First-principles data

When Sc2SbS [Pnma, No. 62] is calculated with r2SCAN+rVV10, the formation energy per atom is -1.65 eV atom⁻¹.
We ran r2SCAN+U on Ti5Ni3Li4O16 [P2/m, No. 10] and found that its formation energy per atom is -2.53 eV atom⁻¹.